Calculated properties

Within r²SCAN, CoGa2S4 [I-4] (↑↑ spin arrangement) is found to have a total magnetic moment per atom of 0.43 μB/atom.
Li2SrCrO4 [I-42m] was studied in r²SCAN, where its C44 equals 38.10 GPa, its largest local magnetic moment (spin contribution) equals 1.621 μB, its Poisson's ratio (Hill) equals 0.294, its longitudinal sound speed in the polycrystalline material equals 6.199 km s⁻¹, its polycrystalline shear wave velocity equals 3.349 km s⁻¹ and its Debye temperature Θ_D from the average sound velocity equals 489.9 K.